DFT results

We ran r²SCAN+rVV10 on C8H11ClCuN2O3S [P-1, triclinic] and found that its volume is 10 Å³/atom.